formula & space group & case & theory & remark & result \\
\hline
amorphous HfO2 film surface with an areal OH density of 6.7/nm² & - & reaction O-H* + HfCp2Me2 → O-Hf(C5H5)2Me* + CH4 (HfCp2Me2 = bis(cyclopentadienyl)dimethylhafnium) at a full inhibitor layer of butanethiol (bound by BuSH + OH* → C4H9S* + H2O; 3.3 per nm²), less one molecule per cell,, 1.19 nm² cell & optB88-vdW//r²SCAN+rVV10 & not checked against measurements; one patch of a glass that a learned potential made & reaction energy (from the separated reactants to the adsorbed products) -2.86 eV; reaction energy (from the separated reactants to the separated products) -2.69 eV \\
amorphous Ta2O5 & - & one H2 molecule, at one cell's bottleneck, in a ring of 6 Ta and 6 O atoms, centred 1.74 Å from the nearest atom of the undisturbed glass, closest contact H to O 2.11 Å & r²SCAN on r²SCAN+rVV10 geometries & not checked against measurements; a learned potential made the glass; bonds of the glass change & barrier to permeation (highest point of the easiest path through the glass, relative to the free gas) 1.51 eV; barrier to diffusion (highest point of the easiest path through the glass, relative to the lowest site) 1.57 eV \\
otherwise pristine GaP(001)-2×4 in the mixed-dimer model & - & reaction H* → H(g) (desorption of a radical) at a surface Ga atom, a neighbouring P bears nothing, 2.36 nm² cell & r²SCAN+rVV10 & - & length of the Ga-H bond before it breaks 1.55 Å \\
IGZO & P2/m & Zn–Zn defect pair (ZnGa–ZnGa), Ga and Zn ordered in rows, charge -1, spin 1/2, about Cs symmetry, nucleus: O with 3 Zn at 2.00 to 2.04 Å, with the most spin & HSE06 & - & isotropic ¹⁷O hyperfine coupling a -53.4 MHz; axial ¹⁷O hyperfine coupling b (A∥ = a + 2b) -122 MHz; quadrupole coupling eQVzz/h of ¹⁷O -13.4 MHz; field-gradient asymmetry η 0.02; net spin on the atom (in its Voronoi cell) 0.814 electrons; net s spin on the atom (in its PAW sphere) 0.013 electrons \\
amorphous SiO2 film surface with an areal OH density of 4.1/nm² & - & MoO2Br2 adsorbed on a full inhibitor layer of bis(dimethylamino)dimethylsilane (bound by SiMe2(NMe2)2 + H* → SiC4H12N* + C2H7N; 2.1 per nm²), less one molecule per cell,, 1.45 nm² cell & transition-state theory on HSE06-D3(BJ)//r²SCAN+rVV10 & not checked against measurements; one patch of a glass that a learned potential made; the reference layer relaxed to a lower form; the slab has a lower form; with estimated vibrations & Arrhenius activation energy of molecular desorption (400 °C) 0.78 eV; log10 of the rate constant of molecular desorption in s⁻¹ (250 °C) 10.3; log10 of the rate constant of molecular desorption in s⁻¹ (400 °C) 12.0; log10 of the rate constant of molecular desorption in s⁻¹ (550 °C) 13.0 \\
OH-terminated α-Al2O3(0001) with 15.3 bridging OH nm⁻² & - & loss peak (mostly the O-H stretch of OH bonded to two Al; the higher in wavenumber of 2 such) in the infrared difference spectrum (after less before, reacting groups only, field normal to the surface, 20 cm-1 line width) of the step O-H* + SiMe3(NMe2) → O-SiMe3* + HNMe2, 1.4 nm² cell & r²SCAN+rVV10 & such values missed their lab check in r2SCAN+rVV10; the product may have lower forms & harmonic wavenumber 3864 cm-1 \\
zinc-blende InP & F-43m & O on P's site next to a vacancy of In, charge -2, atom: O with 3 In at 2.17 Å, part of the defect & HSE06 ΔSCF on r²SCAN geometries & such values missed their lab check; one k-point can split like atoms by about 0.3 eV & core-level O 1s binding-energy shift (relative to O on P's site at charge +1) -1.25 eV \\
surface-bound CH2CHCH on silicon-terminated C54-TiSi2(111) & - & - & r²SCAN+rVV10//rev-vdW-DF2 & the same calculation in rev-vdW-DF2 missed its lab check & formation energy (against CH4(g) and H2(g)) 3.08 eV \\
an antiparallel bilayer of InSe in AbbA CbbC stacking & - & sites lettered from the bottom, anions in capitals & rev-vdW-DF2 & not checked against measurements & interlayer shear mode of rigid layers 14.5 cm-1; interlayer breathing mode of rigid layers 22.3 cm-1 \\
Ru(0001) (clean surface) & - & MoCl5 adsorbed on a full inhibitor layer of 3-hexyne (bound by hexyne → C6H9* + ½ H2; 3.2 per nm²), 1.57 nm² cell & optB88-vdW//r²SCAN+rVV10 & not checked against measurements; the adsorbed precursor is ionized, so this holds only at about one per cell & molecular adsorption energy (negative if bound) -1.54 eV \\
gaseous Zr(NMe2)(OH)2⁺ & - & singlet, cation of: (dimethylamido)dihydroxozirconium & ωB97X-D3(BJ) & - & Zr-N distance 1.958 Å; Zr-O distance (center to ligand) 1.893 Å; N-Zr-O angle 111 degrees; O-Zr-O angle 125 degrees \\
Si–Si bond-breaking reaction in H2O solution between the HF2⁻ anion and a corner SiF-Si unit of the H-saturated Si10 cage representing a silicon (111) facet & - & 3 further explicit waters, etchant at 1 mol/L, associative path & LC-ωPBE-D3(BJ)/SMD//B3LYP-D4 & this method missed its lab check; the change with temperature is unreliable & log10 of the Eyring rate per bond in s⁻¹ (80 °C, 1 mol/L of etchant) -4.1 \\
a-In–Ga–Zn–O with cation ratio In:Ga:Zn = 5:1:6 & - & In atom (neighbours O at 2.05, 2.08, 2.12, 2.25 and 2.47 Å; nearest metal Zn at 2.94 Å; 6.4 Å from the defect) at an O vacancy holding one H (charge 0; as H on metal; the missing O was bonded to 3 In and 1 Zn; nearest metals Zn at 1.9 Å, In at 2.5 Å, Zn at 2.6 Å, In at 2.6 Å and In at 2.8 Å) & LAK on r²SCAN geometries & not checked against measurements; a learned potential made the glass; the structure isn't a minimum in HSE06; it may ionize in a larger cell; the isotropic part lacks core polarization; this form is never the stable one in HSE06 & isotropic ¹¹⁵In hyperfine coupling 107 MHz; principal ¹¹⁵In hyperfine value (smallest in size) 105 MHz; principal ¹¹⁵In hyperfine value (middle in size) 107 MHz; principal ¹¹⁵In hyperfine value (largest in size) 109 MHz \\
the reaction Al(C2H5)Cl2* → AlCl2* + C2H5* on Al-terminated Al3Ti(110) & - & - & harmonic transition-state theory on r²SCAN+rVV10//rev-vdW-DF2 & the same calculation in rev-vdW-DF2 missed its lab check on barriers & log10 of the forward rate constant in s⁻¹ (200 °C) 8.4; log10 of the forward rate constant in s⁻¹ (300 °C) 9.1; log10 of the forward rate constant in s⁻¹ (400 °C) 9.6; log10 of the backward rate constant in s⁻¹ (300 °C, per site at unit coverages) 11.7; log10 of the reaction probability per collision from the gas (300 °C) 0.0 \\
antimony-doped Si3Ge (P-4m2) with [Sb_Ge] = 1.5×10²¹ cm⁻³ (12.5% of that sublattice) & - & ordered alloy, periodic array of neutral dopants, at the undoped r2SCAN lattice, no spin-orbit coupling & HSE06 on r²SCAN geometries & not checked against measurements; the sampled k-points may miss some valleys & Fermi level above the conduction band edge 0.638 eV \\
ruthenium monosilicide & Pm-3m & isolated 0.73 nm thick (100) slab, 5 atomic layers, both faces Si-terminated & PBEsol on rescaled r²SCAN geometries & this method missed its lab check on elements' work functions & work function 5.13 eV \\
gas-phase reaction Ir(EtCp)(cod) + NH3 → Ir(NH2)(cod) + EtCpH & - & cod: 1,5-cyclooctadiene & ωB97M-V//PBE0-D3(BJ) & not checked against measurements; a species has a lower, rearranged form & reaction enthalpy at 298 K 238.5 kJ/mol; Gibbs energy of reaction at 298 K and 1 bar 221 kJ/mol; Gibbs energy of reaction at 500 K and 1 bar 209 kJ/mol; Gibbs energy of reaction at 700 K and 1 bar 196 kJ/mol \\
reaction of the H2F3⁻ anion with Si(OSiH3)3–OH (model compound for SiO2) that cleaves the Si–O linkage in water & - & 3 further explicit waters, etchant at 1 mol/L, associative path & ωB97M-V/C-PCM//B3LYP-D4 & this method missed its lab check; the change with temperature is unreliable & log10 of the Eyring rate per bond in s⁻¹ (80 °C, 1 mol/L of etchant) 2.6 \\
gas-phase dissociative electron attachment e⁻ + HfCp2H → HfCpH⁻ + Cp & - & - & PBE0-D3(BJ)//ωB97X-D3(BJ) & not checked against measurements & thermochemical threshold energy at 0 K 4.50 eV \\
single Hf atom on free-standing pristine h-BN monolayer & - & - & rev-vdW-DF2 on r²SCAN+rVV10 geometries & not checked against measurements & barrier to pass through the sheet from where it lands 3.59 eV \\
layered hexagonal ZnO alloyed with Li and B (16.7% and 16.7% of the cation sublattice, respectively), flat layers imposed & - & stress-free, one quasi-random Zn32Li8B8O48 cell & HSE06 on r²SCAN+rVV10 geometries & not checked against measurements & highest filled level relative to the wurtzite phase's (aligned at the anions) 0.09 eV; lowest empty level relative to the wurtzite phase's (aligned at the anions) -0.09 eV \\
gaseous MoO2MeCl⁻ & - & doublet, anion of: chloro(methyl)dioxomolybdenum & ωB97X-D3(BJ) & - & Mo-O distance (center to ligand) 1.711 Å; Mo-C distance 2.145 Å; Mo-Cl distance 2.381 Å; C-Mo-Cl angle 92 degrees; C-Mo-O angle 106 degrees; Cl-Mo-O angle 114 degrees \\
(2,4-dimethylpentadienyl)(ethylcyclopentadienyl)ruthenium adsorbed on Si(100)-(2×1), with one Cl on each dimer atom & - & coverage 0.85 per nm², intact & rev-vdW-DF2//r²SCAN+rVV10 & not checked against measurements; the gap nearly closes, so it's sensitive to the cell and method & adsorption energy (negative if bound) -0.60 eV \\
W(110) (clean surface) & - & reaction [S]* + HfCp(NMe2)3 → NMe2* + [S]Hf(C5H5)(NMe2)2* (HfCp(NMe2)3 = (cyclopentadienyl)tris(dimethylamido)hafnium) at a full inhibitor layer of benzenethiol (bound by PhSH → C6H5* + S* + ½ H2; 2.0 per nm²), 1.48 nm² cell, gas at 10 Pa & transition-state theory on optB88-vdW//r²SCAN+rVV10 & not checked against measurements; from a constrained structure, not a true saddle; the product can fall back, so it assumes a further step that takes 1 s; with estimated vibrations & log10 of the net rate per site in s⁻¹, ignoring competing reactions (150 °C) -19.5; log10 of the net rate per site in s⁻¹, ignoring competing reactions (250 °C) -17.2; log10 of the net rate per site in s⁻¹, ignoring competing reactions (350 °C) -16.7 \\